First-principles data

A Ga atom (bonded to 4 O; 3.97 Å from the defect) at an O vacancy holding two H (charge 0; as two H on metals; the missing O was bonded to 2 In and 1 Ga; nearest metals Ga at 1.7 Å, In at 2.0 Å, In at 2.4 Å, Ga at 3.3 Å and Zn at 3.8 Å) in amorphous InGaZnO₄ with a low mass density of 4.75 g cm⁻³ was studied in LAK on r2SCAN geometries (remark: such values missed their lab check; a learned potential made the glass), where its nuclear quadrupole coupling constant C_Q of ⁷¹Ga equals 18.3 MHz.